1. VNa2Se2 (space group P-3m1): r2SCAN+rVV10 magnetic moment 0.60 μB per atom
2. Cs2CuInBr6 (space group Fm-3m): PBE0 magnetic moment 0.00 μB per atom
3. GaZnFe6 (space group P4/mmm): r²SCAN magnetic moment 1.89 μB per atom
4. VI2 (space group P-3m1): PBE+D3 magnetic moment 0.00 μB per atom
5. PtZr (space group P63/mmc): PBE magnetic moment 0.00 μB per atom
6. PtHf3 (space group Cmcm): PBE magnetic moment 0.00 μB per atom
7. Co2CrAsO6 (space group R3): r2SCAN+U magnetic moment 0.30 μB per atom
8. BaTeBr6 (space group R-3): rev-vdW-DF2 magnetic moment 0.00 μB per atom
9. Li2VO6As (space group Pna21): r2SCAN+U magnetic moment 0.00 μB per atom
10. IrVSi (space group F-43m): r²SCAN magnetic moment 0.00 μB per atom
11. CaAg2O4 (space group I41/a): PBE magnetic moment 0.00 μB per atom
12. SmFeN2 (space group P4/mmm): r²SCAN (remark: 4f moments left out) magnetic moment 0.00 μB per atom
13. metavariscite (AlPO4·2H2O): r2SCAN+rVV10 magnetic moment 0.00 μB per atom
14. KTcO5P (space group Pnma): r²SCAN magnetic moment 0.00 μB per atom
15. CuGe4P3 (space group Pmm2): r²SCAN magnetic moment 0.00 μB per atom
16. TaOs2 (space group Pnma): PBE magnetic moment 0.00 μB per atom
17. AlNaSe2 (space group I4/mcm): r²SCAN magnetic moment 0.00 μB per atom
18. LiSnCl3 (space group P63): r2SCAN+rVV10 magnetic moment 0.00 μB per atom
19. Ba2SrWO6 (space group C2/m): PBEsol magnetic moment 0.00 μB per atom
20. LiMnTe2 (space group Pnnm): r²SCAN magnetic moment 1.00 μB per atom
21. VNi3Te4 (space group P-43m): r²SCAN magnetic moment 0.30 μB per atom
22. BeSrSi2N4 (space group R3): r²SCAN magnetic moment 0.00 μB per atom
23. CsRh3Se5 (space group C2/m): r2SCAN+rVV10 magnetic moment 0.00 μB per atom
24. OsTa6Si2 (space group I4/mcm): PBE magnetic moment 0.00 μB per atom